According to r2SCAN+rVV10, Ca2O2F2 (space group P-3m1, #164) (remark: or more) has a hole density-of-states effective mass of 50.00 m_0, a smallest principal effective mass of holes of 50.00 m_0 and a maximum eigenvalue of the hole effective-mass tensor of 50 m_0.